Simulation summary

We ran MACE-MPA-0 (machine-learned potential) on Ti2Ba2S5O (I4/mmm, no. 139) (remark: doubtful: the cell and its end members may not have kept one structure) and found that its ΔE_mix vs. Pm-3m BaTiO3 and Pm-3m BaTiS3 is -9.223 meV/atom.